At the GGA-PBEsol level, orthorhombic ZrTaGe2 (Pmm2) (at 5 GPa) shows a volume of 17.1 A^3/atom.